DFT results

Cl/Si(100)-(2×1) (two Cl per dimer, one on each atom), recoil ejection of SiCl from the surface, kick along the outward normal to the group SiCl as a whole, which has 3 Si-Si bonds to the surface and whose Si lies 1.94 Å below the highest atom, 1.18 nm² cell at 0 K, one trajectory after a recoil of 9.525 eV by r2SCAN molecular dynamics -> atomic-sphere magnetic moment of the SiCl group at t = 9.72 fs 0.00 μ_B, atomic-sphere magnetic moment of the SiCl group at t = 20.2 fs 0.00 μ_B, atomic-sphere magnetic moment of the SiCl group at t = 33.86 fs 0.00 μ_B, atomic-sphere magnetic moment of the SiCl group at t = 50.64 fs 0.00 μ_B, atomic-sphere magnetic moment of the SiCl group at t = 69.3 fs 0.00 μ_B, atomic-sphere magnetic moment of the SiCl group at t = 91.64 fs 0.00 μ_B